SnSb2 (tin antimonide) (No. 164) by r2SCAN+rVV10 -> bulk modulus 42 GPa
Hf-Ti-Hg compound Hf7Ti2Hg6 (No. 165) by r2SCAN meta-GGA -> bulk modulus 95 GPa